DFT results

formula	space group	method	rise of the most magnetic element's moment at the face [μB]
full-Heusler Fe2MnSi	-	the study of a magnetic slab (r2SCAN)	0.65
MnFeSi	#156	the study of a magnetic slab (r2SCAN)	1.44
Mn2VGe	#216	the study of a magnetic slab (r2SCAN)	0.24
MnFeGa	Pnma	the study of a magnetic slab (r2SCAN)	0.48
Heusler Ni2MnSb	Fm-3m	the study of a magnetic slab (r2SCAN)	0.26